Formula, Space group, Method, Mean electron effective mass [m_e]
Sr2ZnO2Br2, C2/m, HLE16, 0.50